First-principles data

| formula | symmetry | system | functional | remark | defect formation energy [eV] |
|---|---|---|---|---|---|
| HfTa2Pt2S10 | P-1 | neutral Hf interstitial, 30-atom cell, from the pure elements | PET-MAD-S 1.6 (machine-learned potential) | doubtful: it includes the strain energy of another functional's geometry | -3.05 |
| SrYCr2O8 | I-4m2 | neutral Cr vacancy (site 1 of 2), 36-atom cell, from the pure elements | HSE | doubtful: it includes the strain energy of another functional's geometry | 12.13 |